Task: estimate the r2SCAN meta-GGA result for oxygen vacancy near the a-Al2O3/a-In3GaZn2O8 interface (d = 6.7 Å from interface 2 into a-In3GaZn2O8, local coordination 4 × In) (remark: one site in one model; shallow levels aren't counted; the defect moves or rebonds away from this site; a lower structure may be missing).
Answer: stable charge state across the a-In3GaZn2O8 band gap 2 e

Task: estimate the TASK result for interstitial H near the interface of amorphous HfO2 on amorphous In3GaZn2O8 (3.6 Å into the amorphous In3GaZn2O8 from interface 2, bonded to 1 O at charge +1, bonded to 1 In at charge -1) (remark: one site in one model; shallow levels aren't counted).
Answer: stable charge state across the a-In3GaZn2O8 band gap 1 e